DFT results

We ran DFT (PBEsol) on the Si adatom on the FeB-type HfSi(110) surface with Si termination (surface atoms repositioned to the most stable arrangement identified in the cell of the ideal termination) (remark: the same calculation in r2SCAN missed its lab check on pure metals' adatoms; a lower path may exist) and found that its E_m (∥ [001]) is 0.72 eV, its total activation energy of diffusion (E_form + E_mig) in the [001] direction, stoichiometric crystal at 300 °C is 0.94 eV, its migration barrier perpendicular to [001] is 1.42 eV and its diffusion activation energy normal to [001], including the defect formation energy, for the stoichiometric crystal at 300 °C is 1.65 eV. We ran HSE06 hybrid DFT on Si migration by the interstitial mechanism in anatase TiO2 (I41/amd) (path: the lowest for long-range travel, charge +4) (remark: not checked against measurements) and found that its migration energy barrier is 1.76 eV, its migration volume (positive if pressure raises the barrier) is -2.4 Å^3, its slope of migration energy vs. tensile biaxial strain in the (001) plane is -27 meV/%, its minimum strain derivative of the migration barrier over orientations, uniaxial stress along [100] (tensile strain positive) is -14 meV/% and its maximum strain derivative of the migration barrier over orientations, uniaxial stress along [100] (tensile strain positive) is -7 meV/%. When vacancy-mediated cobalt diffusion in molybdenum monocarbide (MoC) (P-6m2) (substitutional on the Mo site, paired with V_Mo) is calculated with r2SCAN meta-GGA (remark: not checked against measurements; activation energies built on it missed their lab check), the in-plane migration barrier, (001) plane is 2.67 eV, the E_m (3D), upper bound is 3.24 eV and the E_saddle,max (solute hops) − E_min (solute–vacancy pair) is 1.77 eV. We ran DFT (PBEsol) on diffusion of the Si vacancy along the (111) twin boundary in MnP-type NiSi (remark: not checked against measurements) and found that its activation energy for migration along [1-10] is 1.65 eV, its in-plane diffusion barrier normal to [1-10] is 1.65 eV, its minimum migration barrier over directions, relative to the bulk value is 0.70 eV and its migration barrier in the easiest direction minus the bulk's, plus the segregation energy is 0.15 eV. We ran DFT (PBEsol) on interstitial indium diffusion in ferroelectric orthorhombic hafnium dioxide (path: the lowest for long-range travel along one line, charge +3) (remark: depends on the cell's size; not checked against measurements) and found that its migration energy barrier is 2.25 eV, its migration volume (positive if pressure raises the barrier) is 2.1 Å^3, its slope of migration energy vs. tensile biaxial strain in the (001) plane is -47 meV/% and its strain derivative of the migration barrier for uniaxial stress along [100] (tensile strain positive) is -59 meV/%. When Va(Ga)-mediated Sc(Ga) diffusion in wurtzite gallium(III) nitride (P6_3mc) (path: the lowest for long-range travel within one plane, charge -3) is calculated with r2SCAN meta-GGA (remark: not checked against measurements), the migration energy barrier is 2.26 eV. We ran r2SCAN meta-GGA on diffusion of the As interstitial or interstitialcy along the Σ7 (321)[-111] symmetric tilt grain boundary in diamond-cubic Si (Q = 0) (remark: not checked against measurements) and found that its activation energy for migration along [-111] is 2.35 eV, its activation energy for migration along [1-45] is 2.35 eV, its minimum migration barrier over directions, relative to the bulk value is 2.19 eV and its migration barrier in the easiest direction minus the bulk's, plus the segregation energy is -1.33 eV. When the Zr adatom on Al-terminated D023 Al3Zr(112) (ideal cut, lowest-energy termination) is calculated with DFT (PBEsol) (remark: the same calculation in r2SCAN missed its lab check on pure metals' adatoms; a lower path may exist; uses lower magnetic states in which it wasn't relaxed), the migration barrier perpendicular to [-110] is 1.93 eV and the diffusion activation energy normal to [-110], including the defect formation energy, for the stoichiometric crystal at 300 °C is 3.73 eV. We ran DFT (PBEsol) on diffusion of the Al vacancy along the Σ5 (310)[001] symmetric tilt grain boundary in CsCl-type IrAl (remark: not checked against measurements) and found that its activation energy for migration along [001] is 1.01 eV, its activation energy for migration along [1-30] is 3.49 eV, its minimum migration barrier over directions, relative to the bulk value is -1.44 eV and its migration barrier in the easiest direction minus the bulk's, plus the segregation energy is -1.12 eV. When interstitial fluorine diffusion in periclase (magnesia) (path: the lowest for long-range travel, charge +1) is calculated with HSE06 hybrid DFT (remark: not checked against measurements), the migration energy barrier is 2.72 eV, the migration volume (positive if pressure raises the barrier) is 0.9 Å^3, the dE_m/dε for in-plane biaxial strain, (001) plane (ε > 0 in tension, min. over orientations) is -138 meV/%, the rate of change of the diffusion barrier with equibiaxial tensile strain in the (001) plane, highest value over orientations is 50 meV/%, the minimum strain derivative of the migration barrier over orientations, uniaxial stress along [110] (tensile strain positive) is -106 meV/% and the maximum strain derivative of the migration barrier over orientations, uniaxial stress along [110] (tensile strain positive) is 24 meV/%. When Ti migration by the interstitial mechanism in MoN (Pnma) (axes b < c < a) is calculated with RPBE on r2SCAN geometries (remark: not checked against measurements; the perfect host can distort, which makes this less sure), the E_m along [100] is 1.42 eV, the activation energy for migration in three dimensions is 2.14 eV and the formation energy of the highest transition state for Ti migration, referenced to bulk Ti is 6.66 eV. When diffusion of the Al self-interstitial along the Σ11 (113)[1-10] symmetric tilt grain boundary in L12 Al3Sc is calculated with r2SCAN meta-GGA (remark: not checked against measurements), the activation energy for migration along [1-10] is 0.80 eV, the activation energy for migration along [33-2] is 0.84 eV, the minimum migration barrier over directions, relative to the bulk value is 0.72 eV and the migration barrier in the easiest direction minus the bulk's, plus the segregation energy is -0.86 eV. When the silicon adatom on the mixed iridium–silicon termination of MnP-type IrSi(010) (bulk-terminated surface) is calculated with DFT (PBEsol) (remark: the same calculation in r2SCAN missed its lab check on pure metals' adatoms; the perfect crystal would probably distort at 0 K; this ideal face wouldn't be stable in equilibrium; the crystal distorts easily, so it may depend on the cell), the E_m (∥ [100]) is 0.83 eV and the migration barrier perpendicular to [100] is 1.02 eV. We ran RPBE on the Si adatom on Si/Ti-terminated FeB-type TiSi(110) (ideal cut) (remark: the same calculation in r2SCAN missed its lab check on pure metals' adatoms; another, rearranged cut of this plane is lower; this ideal face wouldn't be stable in equilibrium) and found that its E_m (∥ [001]) is 1.23 eV and its migration barrier perpendicular to [001] is 1.32 eV. When vacancy-mediated copper diffusion in dimolybdenum nitride (Mo2N) (I4_1/amd) (substitutional on the Mo site, paired with V_Mo) is calculated with HSE06 on r2SCAN geometries (remark: not checked against measurements; the host's order may not be its lowest; the perfect host can distort, which makes this less sure; a hybrid on so coarse a k-mesh is unreliable in a metal; activation energies built on it missed their lab check), the activation energy for migration in three dimensions is 2.83 eV. When interstitial copper diffusion in divanadium nitride (V2N) (P-31m) is calculated with PBEsol on r2SCAN geometries (remark: not checked against measurements), the in-plane migration barrier, (001) plane is 1.08 eV, the activation energy for migration in three dimensions is 2.14 eV and the formation energy of the highest transition state for Cu migration, referenced to bulk Cu is 6.00 eV. We ran optB86b-vdW on r2SCAN geometries on interstitial copper diffusion in zirconium mononitride (ZrN) (Fm-3m) (remark: not checked against measurements) and found that its activation energy for migration in three dimensions is 0.81 eV, its formation energy of the highest transition state for Cu migration, referenced to bulk Cu is 8.02 eV, its E_int − E_min, with E_int for the true interstitial and E_min for the lowest-energy form, on a host site is 0.00 eV and its interstitial migration energy E_m along a path that never takes a substitutional site is 0.81 eV. When the Si adatom on Rh-terminated Pnma Rh2Si(100) (lowest-energy termination, no surface reconstruction) is calculated with RPBE (remark: the same calculation in r2SCAN missed its lab check on pure metals' adatoms), the E_m (∥ [010]) is 1.03 eV, the total activation energy of diffusion (E_form + E_mig) in the [010] direction, stoichiometric crystal at 300 °C is 2.42 eV, the migration barrier perpendicular to [010] is 1.14 eV and the diffusion activation energy normal to [010], including the defect formation energy, for the stoichiometric crystal at 300 °C is 2.53 eV. When vacancy-mediated silver diffusion in tungsten semicarbide (W2C) (P-31m) (substitutional on the W site, paired with V_W) is calculated with r2SCAN meta-GGA (remark: not checked against measurements; activation energies built on it missed their lab check), the E_m along [001] is 3.26 eV, the E_m (3D), upper bound is 3.37 eV and the E_saddle,max (solute hops) − E_min (solute–vacancy pair) is 2.43 eV. When interstitial beryllium diffusion in low quartz (silicon dioxide) (path: the lowest for long-range travel along one line, charge +2) is calculated with DFT (PBEsol) (remark: not checked against measurements), the migration energy barrier is 0.51 eV, the migration volume (positive if pressure raises the barrier) is -3.8 Å^3, the slope of migration energy vs. tensile biaxial strain in the (001) plane is 9 meV/%, the minimum strain derivative of the migration barrier over orientations, uniaxial stress along [100] (tensile strain positive) is -5 meV/% and the maximum strain derivative of the migration barrier over orientations, uniaxial stress along [100] (tensile strain positive) is 12 meV/%. When Al self-interstitial diffusion along the Σ3 (112)[1-10] symmetric tilt GB in CsCl-type RuAl is calculated with RPBE (remark: not checked against measurements), the activation energy for migration along [1-10] is 0.41 eV and the activation energy for migration along [11-1] is 0.80 eV. We ran r2SCAN meta-GGA on a vacant osmium site in osmium monosilicide (OsSi) (Pm-3m) (remark: this method missed its lab check on diffusion in compounds; uses lower magnetic states in which it wasn't relaxed) and found that its migration energy barrier is 4.76 eV and its activation enthalpy of diffusion, ΔH_f + ΔH_m, at stoichiometry and 300 °C is 5.64 eV. We ran RPBE on r2SCAN geometries on Li migration by the interstitial mechanism in Ta2N (P-31m) (remark: not checked against measurements) and found that its in-plane migration barrier, (001) plane is 1.56 eV, its activation energy for migration in three dimensions is 1.65 eV and its formation energy of the highest transition state for Li migration, referenced to bulk Li is 5.65 eV. We ran RPBE on diffusion of the interstitial O along the Σ9 (221)[1-10] symmetric tilt grain boundary in CsCl-type NiAl (remark: not checked against measurements) and found that its activation energy for migration along [1-10] is 0.48 eV, its activation energy for migration along [11-4] is 1.83 eV, its minimum migration barrier over directions, relative to the bulk value is 0.39 eV and its migration barrier in the easiest direction minus the bulk's, plus the segregation energy is -1.38 eV. We ran DFT (PBEsol) on interstitial cobalt diffusion in carbon (C) (Fd-3m) (path: the lowest for long-range travel, charge +1) and found that its migration energy barrier is 1.00 eV. We ran r2SCAN meta-GGA on titanium diffusion via vacancies in hexagonal close-packed titanium (path: a nearest-neighbour hop in the basal plane) (remark: a loosely converged saddle) and found that its migration energy barrier is 0.53 eV. We ran optB86b-vdW on r2SCAN geometries on vacancy-mediated silver diffusion in cobalt disilicide (CoSi2) (Fm-3m) (substitutional on the Si site, paired with V_Si) (remark: not checked against measurements; a structure wasn't relaxed in its final electronic state; an upper bound; activation energies built on it missed their lab check) and found that its activation energy for migration in three dimensions is 1.44 eV and its E_saddle,max (solute hops) − E_min (solute–vacancy pair) is 1.26 eV. We ran DFT (PBEsol) on a vacant ruthenium site in Ru2Al3 (I4/mmm) (remark: the same calculation in r2SCAN missed its lab check on diffusion in compounds; a lower path may exist; uses lower magnetic states in which it wasn't relaxed) and found that its E_m along c is 6.53 eV and its activation energy for diffusion along c (formation + migration), stoichiometric crystal at 300 °C is 8.55 eV. We ran r2SCAN meta-GGA on Va(N)-mediated F(N) diffusion in osbornite (titanium mononitride) (path: the lowest for long-range travel) (remark: not checked against measurements) and found that its migration energy barrier is 2.73 eV. When Va(Rh)-mediated Nb(Rh) diffusion in metallic rhodium (Rh) (Fm-3m) (path: the lowest for long-range travel) is calculated with DFT (PBEsol), the migration energy barrier is 2.01 eV. We ran r2SCAN meta-GGA on Si vacancy in Zr2Si (I4/mcm) (remark: this method missed its lab check on diffusion in compounds) and found that its E_m along c is 1.61 eV and its activation energy for diffusion along c (formation + migration), stoichiometric crystal at 300 °C is 4.12 eV. We ran HSE06 on r2SCAN geometries on interstitial molybdenum diffusion in tungsten monocarbide (WC) (P-6m2) (remark: not checked against measurements; a hybrid on so coarse a k-mesh is unreliable in a metal) and found that its in-plane migration barrier, (001) plane is 2.22 eV.